Crystal, Symmetry, System, Functional, Remark, Result
amorphous In-Ga-O with In:Ga = 2:1, -, "In atom (bonded to 7 O; to 6 O without the defect; 3.81 Å from the defect) at interstitial H (charge +1; as a hydroxyl; nearest metals Ga at 2.5 Å, In at 2.7 Å, In at 2.8 Å, Ga at 3.1 Å and In at 3.1 Å)", LAK on r2SCAN geometries, "such values missed their lab check, which had only other elements; a learned potential made the glass; includes a lasting rearrangement of the glass", quadrupole coupling C_Q of ¹¹⁵In 146 MHz
PbZrO3, Pbam, "interstitial Mn, with the pure elements as reservoirs", r2SCAN with HSE06 band edges, a lower state may be missing; not checked against measurements, formation energy with Fermi level in mid gap -0.80 eV; most stable charge with Fermi level in mid gap 3 e
"amorphous mixed oxide of indium, gallium and zinc in the atomic proportions 5:1:6", -, "O atom (bonded to 2 In and 2 Zn; 2.81 Å from the defect) at an O vacancy holding one H (charge -1; as H on metal; the missing O was bonded to 2 In and 2 Zn; nearest metals Zn at 1.8 Å, In at 1.9 Å, In at 1.9 Å, Zn at 2.5 Å and Zn at 3.1 Å)", HSE06 on r2SCAN geometries, "such values missed their lab check; a learned potential made the glass; the structure isn't a minimum in HSE06; metals trap two of the electrons, and in HSE06 such forms are almost never as stable as charge +1", quadrupole coupling C_Q of ¹⁷O 1.86 MHz
bare Cu2O(111), -, "Cl atom (in Cl2HSi; bonded to Si) of reacted SiHCl3 (split into Cl2HSi (on Cu and O) and Cl (on Cu)), coverage 0.81 per nm²", r2SCAN ΔSCF on r2SCAN+rVV10 geometries, "not checked against measurements; another termination may be more stable; the surface is metastable, as it has a lower form; includes a rearrangement of the slab; other products may be lower; less sure, as electrons probably drifted into a level that the hole pulls down", core-level Cl 2p3/2 binding-energy shift (relative to Cl bonded to Si in gaseous SiHCl3) -0.98 eV; final-state (screening) part of the Cl 2p3/2 shift (relative to Cl bonded to Si in gaseous SiHCl3) -1.46 eV
"solid Ru(C11H17)(C7H5F6) (C11H17 has SMILES CCc1c(C)c(C)[c-](C)c1C, C7H5F6 has SMILES C=C(C=C([CH2-])C(F)(F)F)C(F)(F)F)", -, "molecular crystal, space group P21, 2 formula units per primitive cell", rev-vdW-DF2, "this method missed its lab check on differences between like compounds; melting and decomposition are ignored; this method overstates metal-organics' vapor pressures, on average over tenfold; this functional's sublimation energies depend on the pseudopotentials", log10 of the vapor pressure in Pa (25 °C) -2.9; log10 of the vapor pressure in Pa (75 °C) -0.2; log10 of the vapor pressure in Pa (125 °C) 1.8; log10 of the vapor pressure in Pa (175 °C) 3.3; sublimation temperature at a vapor pressure of 1 Torr 409 K
"GaN(10-10), with one OH on each top Ga and one H on each top N, after adsorbing 2.0 HF per nm²", -, 0.99 nm² cell, r2SCAN+rVV10, "a rebuilt layer, which a real surface needn't reach; from a provisional projection", mean ICOHP of the intact back bonds to N before the modification (surface Ga bonded to 1 F of the added atoms) -5.52 eV; mean ICOHP of the intact back bonds to N after the modification (surface Ga bonded to 1 F of the added atoms) -4.80 eV
"amorphous mixed oxide of indium, gallium and zinc in the atomic proportions 2:3:1", -, "O atom (bonded to 2 In and 1 Ga at 1.92 to 2.04 Å), defect-free, quenched sample 8", r2SCAN with semicore states, such values missed their lab check; a learned potential made the glass, quadrupole coupling C_Q of ¹⁷O 5.07 MHz
monoclinic hafnium dioxide, -, "Nb–La complex (NbHf–LaHf), in its lowest form at each charge", DD-r2SCAN, not checked against measurements, relaxation volume (charge 0) 10.1 Å³; slope of the formation energy with tensile biaxial strain in the (001) plane (charge 0) -194 meV/%; slope of the formation energy with tensile strain under uniaxial stress along [100] (charge 0) -59 meV/%
alpha-quartz GeO2, P3121, "Si on Ge's site next to Y on Ge's site, charge 0, spin 1/2, about C1 symmetry, nucleus: Ge with 4 O at 1.73 to 1.74 Å, 4.42 Å from the atom with the most spin", HSE06, "a lower, rearranged state exists", quadrupole coupling eQVzz/h of ⁷³Ge 8.01 MHz; field-gradient asymmetry η 0.75; net spin on the atom (in its Voronoi cell) 0.000 electrons
an O vacancy with added 2 F near the interface of amorphous Al2O3 on bixbyite In2O3(001), -, 0.1 Å into the amorphous Al2O3 from interface 1, HSE06, one site in one model; a nearby site is lower; a lower state of another sort isn't counted; a lower structure may be missing; not checked against measurements, binding energy (positive if bound) relative to 2 separate atoms of interstitial F 5.2 Å into the amorphous Al2O3 (Fermi level at the VBM of bixbyite In2O3) 2.17 eV
gaseous SeMe(NEt2), -, name: (diethylamido)(methyl)selenium, ωB97X-D3(BJ), -, Se-C distance (center to ligand) 1.942 Å; Se-N distance 1.839 Å; C-Se-N angle 102 degrees
Ge(001)–GeO2 interface model 2, -, Ge atom (bonded to 3 Ge at 2.55 to 2.64 Å; 0.0 Å from the defect's centre; 0.3 Å into the amorphous GeO2 from the interface) at a Ge dangling bond (backed by three Ge) (charge -1; 0.3 Å into the amorphous GeO2 from the interface) in a stack, PBEsol ΔSCF on HSE06 geometries, atoms' shifts narrowly missed their lab check; one small model of the interface; includes this model's interface dipole, core-level Ge 2p binding-energy shift (relative to the mean line inside the Ge without the defect) -0.63 eV; initial-state part of the Ge 2p shift (relative to the mean line inside the Ge without the defect) -0.83 eV; final-state (screening) part of the Ge 2p shift (relative to the mean line inside the Ge without the defect) 0.20 eV
the reaction SiH3Cl* → SiH2Cl* + H* on Si-terminated TaSi2(10-12) precovered with 15.7 F per nm², -, 1.53 nm² cell, rev-vdW-DF2, "this method missed its lab check on clean surfaces' barriers; the surface itself rearranges; the layer rearranges into a lower form than its reference; an adsorbed state may be short-lived; it may split as it lands; the layer has a lower arrangement that the search missed; counts from the reactant's rearranged layer; the top may be too high, as its layer is in a higher form than the reactant's; the search may have missed a lower arrangement of the layer; may include a further rebuilding of the surface; the saddle is mainly another motion than the bond's breaking", activation barrier from the adsorbed reactant 1.18 eV
reaction Ir(MeCp)(chd)* → Ir(cyclo[C(CH2)CHCHCHCH])(chd)* + H* on Ir(211) precovered with 7.7 CO per nm², -, "1.82 nm² cell, chd: 1,3-cyclohexadiene", RPBE//rev-vdW-DF2, "an adsorbate's ring lies on the surface, and has nearly left its metal; the reactant is unbound in this method, so this means little", activation barrier from the adsorbed reactant 0.67 eV
tetragonal (P42/nmc) Hf0.5Zr0.5O2 doped with 12.5 at.% Ce (cation basis), -, "clamped to the polar phase's (111) plane at +2% biaxial strain, in its own lowest orientation, one quasi-random Hf14Zr14Ce4O64 cell", GGA-PBEsol, "the same calculation in r2SCAN+rVV10 missed its lab check; the tetragonal cell is distorted, and is tetragonal only on average", energy relative to the polar Pca21 film 5.4 meV per formula unit
reaction MoH2(EtCp)2* → MoH2(cyclo[C(CH2CH2)CHCHCHCH])(EtCp)* + H* on Mo(110) precovered with 9.1 NH per nm², -, 1.75 nm² cell, harmonic transition-state theory on r2SCAN+rVV10//rev-vdW-DF2, "the same calculation in rev-vdW-DF2 missed its lab check on clean surfaces' barriers; the layer rearranges into a higher form than its reference, and a lower one may exist; an adsorbate's ring lies on the surface, and has nearly left its metal; the layer has a lower arrangement that the search missed; the program warned about an electronic state; may be too fast, as any rise to the separated fragments isn't counted", log10 of the forward rate constant in s⁻¹ (200 °C) 1.0; log10 of the forward rate constant in s⁻¹ (300 °C) 2.9; log10 of the forward rate constant in s⁻¹ (400 °C) 4.2
"Ba,W-codoped polar orthorhombic HfO2 (Pca2₁) with 3.12% Ba and 3.12% W on the cation sites", -, "stress-free, one quasi-random Hf30BaWO64 cell, single domain, axis 1 the long one and 3 along the polarization as counted from fluorite", GGA-PBEsol, not checked against measurements, "piezoelectric constant d33 -2.4 pm/V; piezoelectric constant d31 -5.6 pm/V; piezoelectric constant d32 -1.1 pm/V; piezoelectric constant d15 -3.3 pm/V; piezoelectric constant d24 8.8 pm/V; piezoelectric constant d33,f of a clamped film (along c) -4.45 pm/V"
amorphous Ga2O3, -, O atom (of those within 4 Å) whose 1s level changes most at interstitial H (charge -1), HSE06 ΔSCF on r2SCAN geometries, not checked against measurements; a learned potential made the glass; some sites aren't minima in HSE06; some sites include a lasting rearrangement of the glass; most sites probably have a lower form, scatter (1σ) of the core-level O 1s binding-energy shift (over 33 sites) 0.49 eV
pristine anatase TiO2(101), -, "surface Ti atom (bonded to 5 O, and to F of the adsorbate; 0.8 Å below the adsorbate-free surface's top heavy atom; one of 2 alike) beside intact adsorbed hexafluorobutadiene, coverage 0.86 per nm²", r2SCAN+rVV10, "at best metastable, as a reacted form is lower", shortest bond length Ti-O 1.79 Å; longest bond length Ti-O 2.04 Å; bond length Ti-F (to the adsorbate) 2.42 Å
amorphous InGa3Zn2O8 capped with amorphous Al2O3, -, O atom (bonded to 1 Ga at 1.84 Å and 2 Zn at 1.89 to 1.92 Å; 2.7 Å from the defect's centre; 1.4 Å into the amorphous InGa3Zn2O8 from the interface) at a Ga vacancy with added H (charge -2; 1.6 Å into the amorphous InGa3Zn2O8 from the interface) in a stack, r2SCAN ΔSCF on HSE06 geometries, atoms' shifts narrowly missed their lab check; one small model of the interface; includes a wider rearrangement of the stack; atoms move off their sites, core-level O 1s binding-energy shift (relative to the mean line inside the amorphous InGa3Zn2O8 without the defect) -1.38 eV
a-Si4O5N2, -, "reaction Si-O + HBr → Si-Br + H-O of one molecule with one Si-O bond, at one 1.61 Å bond picked as typical, with the attacked Si bonded to 3 O and 1 N, and the leaving O to 2 Si at an angle of 149° to the bond", PBE0-D3(BJ) on r2SCAN+rVV10 geometries, "barely checked against measurements; a learned potential made the glass; probably about 0.2 eV too low, to judge by coupled cluster on molecules; the attacked bond doesn't fully break", transition-state energy (relative to the free gas and the empty glass) 2.07 eV; activation barrier (from the molecule's lowest state beside the bond) 0.68 eV
Co replacing Si at the coincidence interface between tetragonal MoSi2 (110) and β-phase Si3N4 (0001), -, "one solute atom per 0.53 nm², matched at 3:1 surface cells, rotated by 29.9°, Si3N4 strained by 3.1% and 2.8%", RPBE, "the same calculation in r2SCAN missed its lab check; an idealized interface, with no sites tried inside the Si3N4; the fracture surfaces are metastable; includes a transfer of charge that parted faces wouldn't have", Rice-Wang change in the work of separation per solute atom (negative if embrittling) (solute on the Si3N4 fracture surface) 1.17 eV
interstitial oxygen near the interface between amorphous SiO2 and amorphous InGaZnO4 in model 2, -, "5.2 Å into the amorphous InGaZnO4 from interface 2, bonded to 1 O at charge +2, bonded to 1 Si + 2 Zn at charge -2", HSE06, one site in one model; its depth differs with its charge, "net spin moment (charge state +2) 2 μB; length of the O atom's shortest bond, to O (charge state +2) 1.193 Å; intrinsic atomic orbital (IAO) charge of the O atom (charge state +2) 0.12 e; largest Hirshfeld spin of one atom, on O (charge state +2) 1.01 μB"
amorphous In-Ga-Zn oxide (In:Ga:Zn = 1:2:1), -, "In atom (neighbours O at 2.09, 2.17, 2.18, 2.19 and 2.25 Å; nearest metal Ga at 3.06 Å; 3.38 Å from the defect) at interstitial H (charge +1; as a hydroxyl; nearest metals Ga at 2.4 Å, Ga at 2.5 Å, In at 2.6 Å, Ga at 2.7 Å and In at 3.0 Å)", LAK on r2SCAN geometries, "such values missed their lab check, which had only other elements; a learned potential made the glass; the sign means little, as η is near 1", quadrupole coupling C_Q of ¹¹⁵In -232 MHz; field-gradient asymmetry η 0.98